{"compound": "wurtzite AlN with La on 33.3% of the cation sites", "system": "(0001) film at +3% biaxial strain, one quasi-random Al32La16N48 cell, single domain", "method": "DFT-LDA", "remark": "not checked against measurements", "piezoelectric constant e33 [C/m²]": 1.64, "piezoelectric constant e31 [C/m²]": -0.74, "piezoelectric constant e15 [C/m²]": -0.62, "piezoelectric constant e31,f of a clamped film [C/m²]": -1.49}